Compound, Space group, System, Theory, Result
triclinic Li6Nb5WOF35, P1, -, optB86b-vdW, formation energy -3.15 eV/atom
BaSrTi2O6, P4/mmm, (100) surface, r2SCAN meta-GGA, surface energy 1.18 J/m2